{"formula": "As1 Cd1(001)", "sg": "Pbca, #61", "case": "12.2 Å film", "xc": "PBE+D4", "ionization energy [eV]": 4.40}